r2SCAN meta-GGA run on RbK5As2 (space group P3m1), (11-20) surface, 5.8 Å film finished: surface energy σ = 0.19 J/m^2
TPSS run on Mo3BaSe3 (space group No. 176) finished: DOS near EF (about ±0.4 eV) = 0.504 states/eV per atom
r2SCAN meta-GGA run on (110)-oriented CuPd2Ta surface (space group No. 123), 6.0 Å thick layer finished: computed band gap = 0.00 eV
DFT (PBEsol) run on AlGa2In2N5 (space group No. 8), As replacing N (As_N) (next to 2 Ga and 2 In), substitution level 1/25 finished: substitution energy = 2.47 eV
r2SCAN meta-GGA run on Fe2SiGe7As3P5 (space group No. 1) finished: volume = 17.9 Å^3/atom
DFT (PBEsol) run on PtMg2Sr (space group No. 63) (remark: without LO-TO splitting) finished: maximum zone-center phonon frequency (no LO-TO splitting) = 267 1/cm
DFT-LDA run on InSbTe2 (space group No. 11) finished: computed band gap = 0.00 eV
HSE06 hybrid DFT run on CdZn7Hf4Y4 (space group No. 139), middle dopant pair finished: DOS near EF (about ±0.4 eV) = 0.471 states/eV per atom
DFT-LDA run on Ba2SrNb2O8 (space group R-3m) (remark: doubtful: it includes the strain energy of another functional's geometry) finished: E_form = -3.29 eV per atom
r2SCAN meta-GGA run on Pd2Au (space group C2/c), (001) surface, 4.6 Å film finished: surface energy σ = 1.26 J/m^2
HSE06 hybrid DFT run on (110)-oriented Zn2AuTi surface (space group No. 216), 11.0 Å thick layer finished: computed band gap = 0.00 eV
DFT (PBEsol) run on ZrCoSi (space group P4/nmm), (100) surface, 5.6 Å film finished: E_vac − EF = 4.09 eV
HSEsol run on (100)-oriented Cs2N3Br surface (space group No. 127), 9.4 Å thick layer finished: computed band gap = 4.81 eV
r²SCAN+D3(BJ) run on TaW3S5Se3 (space group P1), As substituting for Se (site 3 of 3), 1 in 6 finished: cell length a = 3.264 Å, unit-cell parameter b = 5.655 Å, cell parameter along the c axis = 12.87 Å, avg. dopant–NN distance (3 neighbors) = 2.534 Å, change in average atomic volume = -0.313 %
optB88-vdW run on (110)-oriented ordered Mg0.5Zn0.5Se surface (space group No. 33), 10.7 Å thick layer finished: electron affinity χ = 3.77 eV
DFT (PBEsol) run on (110)-oriented PdAg2O2 surface (space group No. 12), 11.3 Å thick layer finished: surface energy σ = 1.33 J/m^2
DFT-LDA run on Al3Ga2PAs4 (space group No. 44), neutral Al-on-Ga antisite (Al_Ga) (next to 4 As), 30 atoms per supercell, pure elements as reference (remark: doubtful: it includes the strain energy of another functional's geometry) finished: defect formation enthalpy ΔHf = -0.35 eV
r2SCAN meta-GGA run on (010)-oriented HgAg2SiSeTe3 surface (space group No. 8), 13.1 Å thick layer finished: electron affinity χ = 4.57 eV
SevenNet-l3i5 (machine-learned potential) run on SnTiSrBaO6 (space group No. 216) (remark: doubtful: the cell and its end members may not have kept one structure) finished: formation energy referenced to the Fm-3m phases of Ba2TiSnO6 and Sr2TiSnO6 = 5.081 meV/atom
DFT (PBEsol) run on HfTaN2 (space group P-3m1), (10-10) surface, 7.7 Å film finished: DOS near EF (about ±0.2 eV) = 0.529 states/eV per atom
DFT (PBEsol) run on SnNiSrGe2 (space group No. 107), neutral Sn-on-Ge antisite (Sn_Ge), simulation box of 25 atoms finished: DOS near EF (about ±0.4 eV) = 0.351 states/eV per atom
HISS run on (11-20)-oriented ZnPd2Mg6 surface (space group No. 164), 4.6 Å thick layer (remark: doubtful) finished: DOS near EF (about ±0.2 eV) = 0.435 states/eV per atom
HSE06 hybrid DFT run on (11-20)-oriented ReCsF6 surface (space group No. 148), 4.0 Å thick layer finished: total magnetic moment per atom = 0.25 μB/atom
HSE06 hybrid DFT run on V9Mo2 (space group C2/m), (110) surface, 11.9 Å film finished: E_vac − EF = 4.15 eV